With HSE06, we obtain for an N dangling bond (backed by three Ga) near the interface of Si3N4 on the polar faces of Al0.25Ga0.75N (0.9 Å into the Al0.25Ga0.75N from interface 2, the N face, (000-1), of Al0.25Ga0.75N against Si3N4, total charge 0, reaction: N• + H2 → N-H + H) (remark: one path at one site in one model; the released atom ends up bonded, not free; the start is hardly a minimum; not checked against measurements) a forward activation energy of 0.03 eV and a reaction energy (negative = exothermic) of -1.15 eV. With r2SCAN, we obtain for an unsaturated bond on a Si atom bonded to three other Si atoms, close to the interface of HfSiO₄ on Si(001) (0.5 Å into the Si from interface 2, the lower (001) face of Si against HfSiO4, total charge +1, reaction: Si-H + H on an anion → bare Si + H2) (remark: one path at one site in one model; the H2 is bound to the site; the reactants have a lower arrangement; the same calculation in HSE06 missed its lab check) a forward activation energy of 1.08 eV. Calculations on a Ga dangling bond back-bonded to three N atoms near the interface of Si₃N₄ on the polar faces of GaN (0.6 Å into the GaN from interface 1, the Ga face, (0001), of GaN against Si3N4, total charge 0, reaction: Ga-H + H′2 → Ga-H′ + HH′) with HSE06 (remark: one path at one site in one model; the H2 is bound to the site; not checked against measurements) yield a forward activation energy of 0.71 eV, an activation energy for the reverse reaction, E_a,r of 0.05 eV and a reaction energy (negative = exothermic) of 0.66 eV. Calculations on an O vacancy near the interface of amorphous HfO2 on amorphous InGa3Zn2O8 (2.6 Å into the amorphous InGa3Zn2O8 from interface 2, total charge 0, reaction: the O vacancy + H2 → 2 H on its cations) with HSE06 (remark: one path at one site in one model; the H2 is bound to the site; not checked against measurements) yield a forward activation energy of 0.42 eV, an activation energy for the reverse reaction, E_a,r of 1.20 eV and a reaction energy (negative = exothermic) of -0.78 eV. With HISS, we obtain for a threefold-coordinated C atom on a top-layer Si site (three C neighbors, one dangling bond) near the polar 4H-SiC/SiO₂ interface in model 4 (0.9 Å into the 4H-SiC from interface 1, the Si face, (0001), of 4H-SiC against SiO2, total charge 0, reaction: C-H → bare C + H on a nearby anion) (remark: one path at one site in one model; the same calculation in HSE06 missed its lab check) a forward activation energy of 4.33 eV. With HSE06, we obtain for silicon dangling bond with two N neighbors and one O neighbor, near the interface between Si(001) and Si₂N₂O (3.5 Å into the amorphous Si2N2O from interface 1, total charge 0, reaction: Si-H + H′2 → Si-H′ + HH′) (remark: one path at one site in one model; not checked against measurements) a forward activation energy of 2.01 eV, an activation energy for the reverse reaction, E_a,r of 2.58 eV and a reaction energy (negative = exothermic) of -0.58 eV. With r2SCAN, we obtain for an O vacancy near the interface of Al2O3 on GaN(0001) (0.8 Å into the amorphous Al2O3 from interface 1, the Ga face, (0001), of GaN against Al2O3, total charge +1, reaction: H in the O vacancy → the vacancy + H on a nearby anion) (remark: one path at one site in one model; not checked against measurements) a forward activation energy of 2.48 eV. With r2SCAN, we obtain for oxygen vacancy (V_O) close to the interface between amorphous HfO₂ and amorphous In₃GaZn₂O₈ (5.1 Å into the amorphous HfO2 from interface 1, total charge +2, reaction: H in the O vacancy + H on a nearby anion → the vacancy + H2) (remark: one path at one site in one model; the reactants have a lower arrangement; not checked against measurements) a forward activation energy of 0.48 eV and a reaction energy (negative = exothermic) of -0.07 eV. With HISS, we obtain for a V_O defect in the vicinity of the interface between a-Al₂O₃ and the (112̄0) surface of ZnO (5.5 Å into the ZnO from interface 1, total charge +1, reaction: H in the O vacancy → the vacancy + H on a nearby anion) (remark: one path at one site in one model; not checked against measurements) a forward activation energy of 2.28 eV. Calculations on a vacant O site near the interface of (001)-oriented monoclinic ZrO₂ on amorphous SiO₂ (0.2 Å into the monoclinic ZrO2 from interface 1, total charge +1, reaction: H in the O vacancy → the vacancy + H on a nearby anion) with r2SCAN (remark: one path at one site in one model; a route with other bond changes is lower; not checked against measurements) yield a forward activation energy of 2.44 eV and an activation energy for the reverse reaction, E_a,r of 0.61 eV. Calculations on a silicon dangling bond back-bonded to three carbon atoms near the interface of Al₂O₃ with the (0001) face of 4H-SiC (0.8 Å into the 4H-SiC from interface 1, the Si face, (0001), of 4H-SiC against Al2O3, total charge 0, reaction: Si• + H2O → Si-OH + H) with HISS (remark: one path at one site in one model; an end point may not be fully relaxed; more than one step, with one saddle converged; not checked against measurements) yield a forward activation energy of 0.47 eV. Calculations on oxygen vacancy (V_O) close to the interface between amorphous SiO₂ and amorphous InGaZnO₄ (1.3 Å into the amorphous InGaZnO4 from interface 1, total charge +2, reaction: H in the O vacancy + H on a nearby anion → the vacancy + H2) with r2SCAN (remark: one path at one site in one model; not checked against measurements) yield a forward activation energy of 0.43 eV, an activation energy for the reverse reaction, E_a,r of 0.07 eV and a reaction energy (negative = exothermic) of 0.36 eV. With HSE06, we obtain for a Si dangling bond (backed by three Si, a centre of the Pb family) near the interface of Si₄O₅N₂ on Si(001) (0.9 Å into the Si from interface 1, total charge 0, reaction: Si-H + HF → Si-F + H2) (remark: one path at one site in one model; the reactants have a lower arrangement; not checked against measurements) a forward activation energy of 1.38 eV and a reaction energy (negative = exothermic) of -0.58 eV. Calculations on a Ga dangling bond back-bonded to three N atoms near the interface of SiO₂ on the polar faces of Al₀.₂₅Ga₀.₇₅N (0.6 Å into the Al0.25Ga0.75N from interface 1, the metal face, (0001), of Al0.25Ga0.75N against SiO2, total charge 0, reaction: among the atoms of Ga• + HF, a step that breaks O-H and forms O-H) with HSE06 (remark: one path at one site in one model; a more direct path may be much lower; the reactants have a lower arrangement; not checked against measurements) yield a forward activation energy of 1.21 eV. With RPBE, we obtain for an unsaturated bond on a Si atom bonded to three other Si atoms, close to the interface of Al₂O₃ on Si(001) (0.9 Å into the Si from interface 1, the upper (001) face of Si against Al2O3, total charge 0, reaction: Si-H → H in one of that atom's back bonds) (remark: one path at one site in one model; the same calculation in HSE06 missed its lab check) a forward activation energy of 1.58 eV, an activation energy for the reverse reaction, E_a,r of 0.66 eV and a reaction energy (negative = exothermic) of 0.91 eV. With HSE06, we obtain for oxygen vacancy (V_O) close to the interface between amorphous Al₂O₃ and amorphous InGaZnO₄ (1.2 Å into the amorphous Al2O3 from interface 1, total charge +2, reaction: H in the O vacancy + H on a nearby anion → the vacancy + H2) (remark: one path at one site in one model; may include a change elsewhere in the stack; not checked against measurements) a forward activation energy of 1.15 eV, an activation energy for the reverse reaction, E_a,r of 0.08 eV and a reaction energy (negative = exothermic) of 1.07 eV. With HISS, we obtain for a Si dangling orbital (•Si≡Ge2Si) in the near-interface region of HfO₂/SiO₂ on (001)-oriented Si₀.₇₅Ge₀.₂₅ strained to the Si lattice (0.6 Å into the Si0.75Ge0.25 from interface 4, the lower (001) face of Si0.75Ge0.25 against SiO2, total charge 0, reaction: Si-H + HF → Si-F + H2) (remark: one path at one site in one model; not checked against measurements) a forward activation energy of 1.86 eV. Calculations on an O vacancy in the interface region of SiO₂ on Si(001), model 2 (1.4 Å into the Si from interface 1, total charge 0, reaction: Si-Si + HF → Si-F + H-Si) with HISS (remark: one path at one site in one model; may include a change elsewhere in the stack; not checked against measurements) yield a forward activation energy of 1.76 eV, an activation energy for the reverse reaction, E_a,r of 2.17 eV and a reaction energy (negative = exothermic) of -0.41 eV. Calculations on an unsaturated bond on a Si atom bonded to three other Si atoms, close to the interface of HfO₂ on Si(001) (0.7 Å into the Si from interface 2, the lower (001) face of Si against HfO2, total charge 0, reaction: Si• + H2O → Si-OH + H) with LC-ωPBE (remark: one path at one site in one model; the molecule starts bonded to another atom; the released atom ends up bonded, not free; an end point may not be fully relaxed; more than one step, with one saddle converged; not checked against measurements) yield a forward activation energy of 0.37 eV. Calculations on oxygen vacancy (V_O) close to the interface between amorphous HfO₂ and amorphous InGaZn₄O₇ (2.0 Å into the amorphous InGaZn4O7 from interface 2, total charge +1, reaction: H in the O vacancy → the vacancy + H on a nearby anion) with HISS (remark: one path at one site in one model; may include a change elsewhere in the stack; not checked against measurements) yield a forward activation energy of 2.10 eV, an activation energy for the reverse reaction, E_a,r of 1.73 eV and a reaction energy (negative = exothermic) of 0.37 eV. With r2SCAN, we obtain for an N dangling bond (backed by two Si) near the interface of Si3N4 on Si(001) (1.6 Å into the amorphous Si3N4 from interface 1, total charge 0, reaction: N-H → bare N + H on a nearby anion) (remark: one path at one site in one model; not checked against measurements) a forward activation energy of 1.36 eV, an activation energy for the reverse reaction, E_a,r of 0.27 eV and a reaction energy (negative = exothermic) of 1.09 eV. Calculations on a regular Si-O bond near the interface of SiO2 on Si0.75Ge0.25(001) strained to Si (0.8 Å into the amorphous SiO2 from interface 1, total charge 0, reaction: Si-O + H2 → Si-H + H-O) with HISS (remark: one path at one site in one model; not checked against measurements) yield a forward activation energy of 3.15 eV, an activation energy for the reverse reaction, E_a,r of 0.79 eV and a reaction energy (negative = exothermic) of 2.35 eV. With HSE06, we obtain for an unsaturated bond on a Ge atom bonded to three other Ge atoms, close to the interface of GeO₂ on Ge(001) (0.9 Å into the Ge from interface 1, total charge +1, reaction: Ge-H + H on an anion → bare Ge + H2) (remark: one path at one site in one model; a doubtful saddle; no saddle lies above both ends; not checked against measurements) a forward activation energy of 1.36 eV and an activation energy for the reverse reaction, E_a,r of 0.00 eV. Calculations on O vacancy close to the Al₀.₂₅Ga₀.₇₅N(0001)/Al₂O₃ interface (0.8 Å into the amorphous Al2O3 from interface 1, the Ga face, (0001), of Al0.25Ga0.75N against Al2O3, total charge +1, reaction: H in the O vacancy → the vacancy + H on a nearby anion) with HISS (remark: one path at one site in one model; not checked against measurements) yield a forward activation energy of 2.21 eV, an activation energy for the reverse reaction, E_a,r of 0.76 eV and a reaction energy (negative = exothermic) of 1.45 eV. Calculations on a Si dangling bond back-bonded to three O atoms near the interface of SiO₂ on Si₀.₅Ge₀.₅(001) strained to Si (3.6 Å into the amorphous SiO2 from interface 2, total charge 0, reaction: Si• + H2 → Si-H + H) with RPBE (remark: one path at one site in one model; the same calculation in HSE06 missed its lab check) yield a forward activation energy of 0.55 eV, an activation energy for the reverse reaction, E_a,r of 0.00 eV and a reaction energy (negative = exothermic) of 0.55 eV. With r2SCAN, we obtain for an O vacancy near the interface of amorphous HfO2 on amorphous Al2O3 (0.9 Å into the amorphous HfO2 from interface 1, total charge +1, reaction: H in the O vacancy → the vacancy + H on a nearby anion) (remark: one path at one site in one model; an end point may not be fully relaxed; not checked against measurements) a forward activation energy of 2.65 eV, an activation energy for the reverse reaction, E_a,r of 0.44 eV and a reaction energy (negative = exothermic) of 2.20 eV. With HSE06+D3(BJ), we obtain for a regular Al-Sn bond near the interface of amorphous Al2O3 on SnO(001) (0.7 Å into the SnO from interface 1, total charge 0, reaction: Al-Sn + H2O → Al-OH + H-Sn) (remark: one path at one site in one model; an end point may not be fully relaxed; the reactants have a lower arrangement; not checked against measurements) a forward activation energy of 1.93 eV and a reaction energy (negative = exothermic) of 0.51 eV. Calculations on near-interface regular Al–O bond, a-Al₂O₃ on a-InGa₃Zn₂O₈ (0.1 Å into the amorphous InGa3Zn2O8 from interface 1, total charge 0, reaction: among the atoms of Al-O + H2, a step that breaks In-O and H-H and forms In-H, Zn-O and O-H) with HSE06 (remark: one path at one site in one model; a more direct path may be much lower; not checked against measurements) yield a forward activation energy of 0.97 eV and an activation energy for the reverse reaction, E_a,r of 0.09 eV. With RPBE, we obtain for a regular Hf-O bond near the interface of monoclinic HfO2(001) on amorphous SiO2 (0.3 Å into the monoclinic HfO2 from interface 1, total charge 0, reaction: Hf-O + HF → Hf-F + H-O) (remark: one path at one site in one model; the bonds that change differ from those named; not checked against measurements) a forward activation energy of 0.29 eV, an activation energy for the reverse reaction, E_a,r of 0.26 eV and a reaction energy (negative = exothermic) of 0.04 eV. Calculations on near-interface regular In–O bond, a-Al₂O₃ on a-In₃GaZn₂O₈ (3.3 Å into the amorphous In3GaZn2O8 from interface 2, total charge 0, reaction: In-O + H2O → In-OH + H-O) with r2SCAN (remark: one path at one site in one model; an end point may not be fully relaxed; not checked against measurements) yield a forward activation energy of 0.37 eV, an activation energy for the reverse reaction, E_a,r of 0.71 eV and a reaction energy (negative = exothermic) of -0.33 eV. With HISS, we obtain for a Ge dangling bond (backed by three Ge) near the interface of Al2O3 on Ge(001) (0.6 Å into the Ge from interface 2, the lower (001) face of Ge against Al2O3, total charge 0, reaction: Ge• + H2O → Ge-OH + H) (remark: one path at one site in one model; the bonds that change differ from those named; the released atom ends up bonded, not free; not checked against measurements) a forward activation energy of 0.09 eV. Calculations on oxygen vacancy (V_O) close to the interface between amorphous Al₂O₃ and amorphous InGaZn₄O₇ (2.1 Å into the amorphous Al2O3 from interface 2, total charge +1, reaction: H in the O vacancy → the vacancy + H on a nearby anion) with HSE06 (remark: one path at one site in one model; the reactants have a lower arrangement; not checked against measurements) yield a forward activation energy of 1.21 eV and a reaction energy (negative = exothermic) of 0.01 eV.